| crystal | space group | method | bulk modulus K [GPa] |
|---|---|---|---|
| ScTaO4 | P21/c | r2SCAN meta-GGA | 205 |
| monoclinic Nb₄S₄V | #12 | r2SCAN meta-GGA | 114 |
| monoclinic AlAs₂CdInS₂Zn | #4 | r2SCAN meta-GGA | 65 |
| orthorhombic Mg₁₈O₂₃Ti₆ | #47 | r2SCAN meta-GGA | 176 |
| tetragonal F₃LiSr₂Te | #129 | r2SCAN meta-GGA | 53 |
| orthorhombic Pd₅PtSb₂ | #55 | DFT (PBEsol) | 184 |
| TaWTcC2N | Amm2 | r2SCAN meta-GGA | 381 |
| hexagonal GeTh | #194 | r2SCAN meta-GGA | 89 |
| trigonal MgO₆SiW | #149 | r2SCAN meta-GGA | 261 |
| triclinic Ir₅La₁₂O₃₆Os | #2 | r2SCAN meta-GGA | 82 |
| rhombohedral Be₁₇Sc₂ | #166 | r2SCAN meta-GGA | 116 |
| tetragonal AlO₄Ta | #86 | r2SCAN meta-GGA | 118 |
| NaTi3Ru3AlTe | I-4m2 | r2SCAN meta-GGA | 90 |
| tetragonal RaSSbTh | #129 | r²SCAN+rVV10 | 61 |
| V4Si3O16 | I-43d | r²SCAN+U | 23 |
| K2(NO2)(NO3) | P1 | r2SCAN meta-GGA | 16 |
| Sm2O2(CO3) | Cmcm | r2SCAN meta-GGA | 137 |
| tetragonal Al₁₄Pd₃₂Ta₃Zr₉ | #99 | r2SCAN meta-GGA | 171 |
| KZr2N3 | P-3m1 | r2SCAN meta-GGA | 138 |
| IrCu17P9 | I-4m2 | r2SCAN meta-GGA | 134 |
| trigonal Al₂GeNiO₆ | #164 | r²SCAN+U | 191 |
| tetragonal AsNiRh | #129 | r2SCAN meta-GGA | 207 |
| triclinic As₈Au₂La₄Li | #1 | r2SCAN meta-GGA | 70 |
| monoclinic IPtSb | #11 | r²SCAN+rVV10 | 25 |
| rhombohedral Li₂₃N₂₃Zr₁₂ | #146 | r2SCAN meta-GGA | 136 |
| tetragonal GdHfO₄Rb | #113 | r2SCAN meta-GGA | 89 |
| tetragonal As₂Co₂Na | #139 | r2SCAN meta-GGA | 54 |
| tetragonal Ba₃Ge₄Se | #140 | r²SCAN+rVV10 | 38 |
| tetragonal BaCu₄Se₃ | #123 | r2SCAN meta-GGA | 69 |
| chalcopyrite CdSiAs2 | I-42d | r2SCAN meta-GGA | 68 |
| tetragonal CrPt₂ | #139 | r2SCAN meta-GGA | 222 |
| Al₂Ga₃O₁₂Y₃ garnet | - | r2SCAN meta-GGA | 180 |